DFT results

β-phase Ga$_2$O$_3$ (C2/m) doped on Ga sites to Ta/(Ta + Ga) = 2.5 at.% (9.5×10²⁰ Ta atoms/cm³), periodic array of neutral dopants, site beside 6 O, at the undoped r2SCAN lattice, site symmetry m, no spin-orbit coupling by r2SCAN (remark: not checked against measurements) -> E$_F$ − E$_C$ 1.050 eV
HfO$_2$ (Pca2₁) doped with Ce at 6.25% of the cation sublattice, clamped to the polar phase's (001) plane at +1% biaxial strain, in its own lowest orientation, one quasi-random Hf30Ce2O64 cell by HSE06 on r2SCAN+rVV10 geometries (remark: not checked against measurements) -> E$_{HOMO}$ − E$_{HOMO}$(polar Pca2_1 film), anion-aligned -0.01 eV, anion-aligned conduction band edge, with the polar Pca21 film's conduction band edge as zero 0.04 eV